Formula  System  Functional  Remark  C_Q(⁷¹Ga) [MHz]  EFG asymmetry parameter η
amorphous-phase InGaZnO<sub>4</sub>  Ga atom (bonded to 4 O; 3.86 Å from the defect) at an O vacancy holding one H (charge -1; as H on metal; the missing O was bonded to 1 Ga and 2 Zn; nearest metals Ga at 1.8 Å, Zn at 2.1 Å, In at 2.5 Å, Zn at 3.0 Å and Zn at 3.4 Å)  r²SCAN  such values missed their lab check; a learned potential made the glass; metals trap two of the electrons, and in HSE06 such forms are almost never as stable as charge +1; includes a lasting rearrangement of the glass; the sign means little, as η is near 1  -14.4  0.99